| Formula | Space group | Functional | Mixing energy relative to LaTaO4 and LaNbO4 in the Cmc21 structure [meV/atom] |
|---|---|---|---|
| NbTaLa2O8 | No. 8 | r²SCAN | 0.490 |